DFT results

formula  system  theory  remark  free-energy change ΔG from reactants to products at 25 °C [kJ mol⁻¹]  electronic energy of reaction [kJ mol⁻¹]
the aqueous reaction NH2OH + H14Si9 (SMILES [SiH2]1[SiH]2[SiH2][SiH]3[SiH2][SiH]1[SiH2][SiH]3[SiH2]2) → H15NOSi9 (SMILES NO[Si]12[SiH2][SiH]3[SiH2][SiH]([SiH2][SiH]1[SiH2]3)[SiH2]2) + H2  undissociated molecules at 1 mol/L in pure water, no explicit solvent  ωB97M-V/SMD//B3LYP-D4  checked against only a few measurements  -30.7  -29.7